DFT results

* Sn4S5SeTe2 in Pm, As substituting for S (site 5 of 5), 1 in 10: rVV10 density of states within about 0.4 eV of the Fermi level 0.325 states/eV per atom
* triclinic rhenium ditelluride in P-1, #2, ultrathin sheet, 1 layer: rVV10 mean electron effective mass 1.14 electron masses
* trigonal Y3C2(11-20) slab in P-3m1, #164, 3.6 Å film: HSE06 (remark: doubtful: it includes the strain energy of another functional's geometry) surface energy 1.25 J/m²
* monoclinic Ga3Al3P5As in P2, #3, neutral antisite gallium on the phosphorus sublattice (site 1 of 3), 24-atom cell, from the pure elements: PBEsol (remark: doubtful) formation energy 2.59 eV
* tetragonal W2CoPt in I4/mmm, #139: PBEsol density of states within about 0.4 eV of the Fermi level 0.740 states/eV per atom
* tetragonal Ca4Ni3Bi8 in P-4m2, #115, neutral nickel vacancy (site 3 of 3), 30-atom cell, from the pure elements: HSE06 (remark: doubtful: it includes the strain energy of another functional's geometry) formation energy 0.16 eV
* Zr4Co3RuSi4 in P-1: HSE06 (remark: doubtful: it includes the strain energy of another functional's geometry) energy of mixing from ZrCoSi and ZrRuSi in the Cmcm structure -2.563 meV/atom
* rhombohedral YRhAl4Ge2 in R-3m, #166, nickel-on-rhodium substitution, 1 in 4: OFR2 (remark: doubtful: it includes the strain energy of another functional's geometry) substitution energy 0.72 eV
* tetragonal Cs2CaCl2I2 in I4/mmm, #139: LC-ωPBE calculated widest gap near the Fermi level 10.45 eV, calculated gap between filled and empty levels 10.45 eV
* trigonal WMoSSe2Te in P3m1, #156, arsenic-on-selenium substitution (site 2 of 4), 1 in 12: r²SCAN+D3(BJ) calculated gap between filled and empty levels 0.000 eV
* TaMn4Rh in F-43m, Ni substituting for Rh, 1 in 4: r2SCAN substitution energy 0.77 eV
* orthorhombic Ga6Al2PNAs6 in Amm2, #38: MS2 density of states within about 0.4 eV of the Fermi level 0.038 states/eV per atom